{"formula": "Zn2SeTe", "sg": "P-4m2", "case": "Bi substituting for Te, 1 in 8", "xc": "PBEsol", "unit-cell parameter a [Å]": 4.143, "unit-cell parameter c [Å]": 5.878, "average distance from the impurity site to the 4 nearest atoms [Å]": 2.623, "volume change per atom [%]": 0.400}